Simulation summary

At the PBEsol level, a neutral Ta antisite on the Mo site (next to 5 Ge and 4 Si) in TaMo₃Si₂Ge₆ in Pm (24-atom supercell) shows a density of states within about 0.4 eV of the Fermi level of 0.290 states/eV per atom.
At the r²SCAN+SOC level, a neutral missing Pd atom in HfPd₂Cu in P4/mmm (32-atom supercell) shows a density of states within about 0.4 eV of the Fermi level of 0.328 states/eV per atom.